DFT results

tetragonal WSe₃ (space group #127), +1.5% biaxial strain in the (001) plane, other dimensions held | PBE+D3(BJ) | elastic strain energy 0.801 meV/atom | direction-averaged in-plane stress σip (positive for tension) 0.275 GPa
SnGeS2Se2, sheet, +2% uniaxial strain along a shortest lattice vector, other dimensions held | HSE06@PBE | calculated direct gap Eg,dir 1.149 eV
L12 Ni3Pd (space group Pm-3m) | SevenNet-l3i5 (machine-learned potential) | formation enthalpy 0.02 eV atom⁻¹
InGaS2 (space group R3m) | PBEsol+D3(BJ) | hole effective mass mh* harmonically averaged over directions 0.269 mₑ
hexagonal Pb₃La₅ (space group #193), -1.2% biaxial strain in the (0001) plane | PET-MAD-S 1.6 (machine-learned potential) | volume per atom 34.9 Å³ per atom
orthorhombic WZrC₂ (space group #25) | DFT (PBE) | calculated VBM–CBM gap 0.00 eV
hexagonal MoWSe₂Te₂ (space group #187), +1.2% biaxial strain in the (0001) plane | GW (G0W0 from PBE) (remark: doubtful: the step to a band edge, which was taken from another method's bands, may not hold here) | calculated VBM–CBM gap 0.82 eV
NiHI (space group P63/mmc) | DFT (PBEsol) | frequency of the lowest Γ-point optical mode (negative values denote imaginary frequencies) -320.5 cm⁻¹
monoclinic SnGeBi₂Te₅ (space group #8), +3.6% uniaxial strain along [100] | optB88-vdW (remark: doubtful: so small a gap may close between the k-points) | calculated VBM–CBM gap 0.05 eV
cubic TiBaO₃, +2.25% shear strain between [110] and [001] | PET-OMAD-S (machine-learned potential) | elastic strain energy 2.457 meV/atom | stress in shear 2.787 GPa
rhombohedral LiPO₃ (space group #167) | DFT (PBEsol) | frequency of the lowest Γ-point optical mode (negative values denote imaginary frequencies) 128.1 cm⁻¹ | average high-frequency dielectric constant 2.957 | orientationally averaged refractive index in the long-wavelength limit 1.720 | signed birefringence (nε − nω) -0.096
tetragonal Ag₃RbBrICl₂ (space group #123) | PET-OMat-S (machine-learned potential) | arithmetic mean of the Voigt and Reuss shear moduli 7.87 GPa | isotropic Young's modulus in the Voigt–Reuss–Hill (VRH) scheme 21.09 GPa | elastic stiffness c11 58.28 GPa | elastic stiffness c12 27.72 GPa | elastic stiffness c13 9.86 GPa | elastic stiffness c33 20.70 GPa
trigonal LuAlO₃ (space group #156) | SevenNet-l3i5+D3(BJ) (machine-learned potential) | volume per atom 11.6 Å³ per atom
trigonal CuPtIr (space group #156), on the lattice of CoPtCu | DFT (PBEsol) | mean NN distance 2.529 Å | average nearest-neighbor distance at the 12-coordinate Ir site 2.624 Å
trigonal Zn₄GeSiO₈ (space group #156) | DFT (PBEsol) | hole effective mass mh* harmonically averaged over directions 1.308 mₑ | arithmetic mean of the Voigt and Reuss shear moduli 29.68 GPa | isotropic Young's modulus in the Voigt–Reuss–Hill (VRH) scheme 82.92 GPa | elastic stiffness c11 150.6 GPa | elastic stiffness c12 121.5 GPa
orthorhombic Ta₂O₅ (space group #59), +3% uniaxial strain along [001] | DFT (PBEsol) | unit-cell parameter a 3.834 Å | cell length b 12.91 Å | lattice parameter c 3.983 Å | density ρ 7.447 g/cm^3 | mean NN distance 1.888 Å | shortest Ta–neighbor distance in the first coordination shell 1.834 Å; vs expt.: unstrained Ta2O5 (phase not stated): density 8.2 g/cm³ (printed as specific gravity)
O3-ScNaO₂ | PBE+D2 | calculated VBM–CBM gap 4.02 eV
rhombohedral MoTiN₂ (space group #166), at 6 GPa | DFT (PBE) | ΔV/V0 -1.878 %
rhombohedral AlInO₃ (space group #155) | DFT (PBEsol) | unit-cell parameter a 5.184 Å | lattice parameter c 13.59 Å | density ρ 5.977 g/cm^3 | mean NN distance 1.972 Å
TaAsCl, atomically thin sheet, +0.8% uniaxial strain along a shortest lattice vector | DFT (PBEsol) (remark: doubtful: the cells may differ in a second way, such as a distortion that only some of them made, so their differences needn't come from the stated change) | mean NN distance 2.565 Å | thickness between the outermost atoms 3.805 Å | shortest As–neighbor distance in the first coordination shell 2.708 Å | longest As–X distance (X = first-shell neighbor) 2.711 Å | transverse in-plane strain ε_trans -1.803 %
orthorhombic GeSi₃O₈ (space group #47), at 10 GPa | rigid-ion Morse (force field) | volume per atom 8.3 Å³ per atom
Mg4CdS5 (space group R3m), on the lattice of Mg4CdSe5 | PBE+D3(BJ) | calculated VBM–CBM gap 1.97 eV
rhombohedral Al₂AsSb (space group #160) | PET-OMat-S (machine-learned potential) | elastic stiffness c44 29.02 GPa
MoSnSe4, sheet | DFT (PBE) | vacuum work function 5.30 eV
tetragonal MnSc₂S₄Cl₂ (space group #139) | DFT (LDA) | volume per atom 26.4 Å³ per atom
CdI₂, atomically thin sheet | HSE06@PBE | calculated direct gap Eg,dir 3.608 eV
CsHgFeF6 (space group Imma) | PBE+U | maximum site-projected spin moment 4.410 μ_B
SrLa (space group Cmmm) | AM05 | electronic density of states near the Fermi level (within about 0.2 eV) 1.595 states/eV per atom | mean magnitude of the group velocity on the Fermi surface 2.490 10⁵ m/s
Mg2CdCaSe4 (space group Cm), +3% biaxial strain in the (001) plane | DFT (r2SCAN) | electron effective mass m* 0.22 mₑ
ZrGeSb (space group P4/nmm), +3% shear strain between [100] and [001] | PET-MAD-S 1.6 (machine-learned potential) | elastic strain energy 5.136 meV/atom | stress in shear 2.481 GPa
hexagonal Co₁₀TiCa (space group #191) | rev-vdW-DF2 (remark: doubtful) | net magnetization 1.11 μ_B/atom
rhombohedral Cr₃NiLi₂O₈ (space group #166) | PBE+U | unit-cell parameter a 5.860 Å | lattice parameter c 14.57 Å